Computed values

LDA predicts that Si substituting for As in chalcopyrite ZnSnAs2 in I-42d (1 in 16) (remark: doubtful: it includes the strain energy of another functional's geometry) has a substitutional energy of 1.16 eV. Measurements on undoped CaTiO3 (perovskite, Pnma) find a band gap of 3.49 eV (commercial sample). HSE gives fluorine substituting for oxygen (4-fold site) in CaTiO3 in Imma (1 in 24) a theoretical widest gap in the density of states around EF of 3.719 eV and a theoretical highest occupied to lowest unoccupied eigenvalue gap of 0.000 eV. PET-OMat-S (machine-learned potential) gives α-Pt2Si a bulk modulus B0 of 205 GPa. r²SCAN gives the (11-20) Pd2CuIn surface in P3m1 (4.4 Å film) a density of states within about 0.2 eV of the Fermi energy of 0.871 states/eV per atom. vdW-DF2 predicts that AgCuHgGeS4 in I-4 has a theoretical highest occupied to lowest unoccupied eigenvalue gap of 0.000 eV. GGA-PBEsol predicts that Pb2SeTe in I41/amd has a heat of formation of -0.44 eV atom⁻¹. HSEsol gives the (11-20) surface of Ti3AgTe6 in R-3 (9.8 Å film) a density of states within about 0.2 eV of the Fermi energy of 0.281 states/eV per atom. PBEsol+DMFT gives CoAlGe in P4/nmm a maximum PM-phase persistent d-shell moment of 0.267 Bohr magnetons and a max. instantaneous d moment of 1.354 Bohr magnetons. As measured, bulk InN (P63mc) has a band gap of 0.7 eV (300 K, direct). HSE gives the (10-10) wurtzite InN surface in P63mc (9.2 Å film) a theoretical band gap Eg of 1.00 eV. mBEEF gives arsenic substituting for phosphorus (next to 2 P and 2 W) in WP4 in C2/c (1 in 24) a density of states within about 0.4 eV of the Fermi energy of 0.121 states/eV per atom. GGA-PBEsol predicts that HfPt2Cu in I4/mmm has a density of states within about 0.2 eV of the Fermi energy of 0.362 states/eV per atom, an average Fermi velocity of 5.929 10⁵ m/s, a modulus of rigidity (Hill average) of 87.26 GPa, an E_Hill of 231.6 GPa, a C11 of 284.6 GPa and a C12 of 194.2 GPa. r²SCAN gives the (110) surface of Pb2Sn2S3Se in P4mm (8.8 Å film) a theoretical lowest direct band-gap energy E_dir of 0.865 eV. AM05 gives a neutral tin-site vacancy in HfSnS2 in R-3m (36-atom cell) a density of states within about 0.4 eV of the Fermi energy of 0.399 states/eV per atom. HSE gives lead substituting for tin in Sr4SnO6 in R-3c (1 in 4) a substitutional energy of 2.84 eV. GGA-PBEsol predicts that a neutral nitrogen-site vacancy in CuH3NCl in I213 (48-atom cell, from the pure elements) has a formation energy of 4.14 eV. GGA-PBEsol gives the (11-20) TaWCN surface in P-6m2 (7.3 Å film) a theoretical band gap Eg of 0.00 eV.